DFT results

| Crystal | Space group | Case | Theory | Cleaving energy [J/m²] |
|---|---|---|---|---|
| ZrSn₂S₅Se | Cm, No. 8 | two-dimensional crystal, 1L | r2SCAN+D3(BJ) | 0.29 |
| Ni₃GeTe₂ | P6₃/mmc, No. 194 | two-dimensional crystal, 1L | r2SCAN+D3(BJ) | 0.57 |
| AcFBrI | R3m, No. 160 | two-dimensional crystal, 1L | rVV10 | 0.25 |
| Nb₂Se | P4/nmm, No. 129 | two-dimensional crystal, 1L | rev-vdW-DF2 | 0.50 |
| GeSe | R-3m, No. 166 | two-dimensional crystal, number of layers: 4 | r2SCAN+rVV10 | 0.28 |
| ZrOTe | P4/nmm, No. 129 | two-dimensional crystal, number of layers: 2 | rVV10 | 0.45 |
| Hf₃VS₄Se₄ | Pm, No. 6 | two-dimensional crystal, 1L | r2SCAN+D3(BJ) | 0.36 |
| ordered MoS₁.₂Se₀.₈ | Cm, No. 8 | two-dimensional crystal, 1L | PET-MAD-S 1.6+D3(BJ) (machine-learned potential) | 0.45 |
| SbSeO | C2, No. 5 | two-dimensional crystal, 1L | rVV10 | 0.50 |
| AsS₂ | C2, No. 5 | two-dimensional crystal, 1L | HSE06+D3 | 0.19 |
| hexagonal BN | - | two-dimensional crystal, 1L | DFT (LDA) | 0.16 |
| FeCoPBr | Pmm2, No. 25 | two-dimensional crystal, number of layers: 2 | rev-vdW-DF2 | 0.52 |